When a suspended (001)-oriented film, 0.57 nm in thickness, of tantalum monophosphide (I41md) (4-atomic-layer asymmetric slab, ordered Cl adsorption on the Ta-terminated top side at 9 × 10¹⁴ atoms/cm², 300 K, conduction along the low-conductance in-plane <100> axis) is calculated with r2SCAN (remark: not checked against measurements; for the clean film: magnetic here, unlike the bulk, perhaps spuriously; for the clean film: functionals differ widely on its moments), the ballistic conductance normalised by that of the bare film for the same transport direction is 0.955.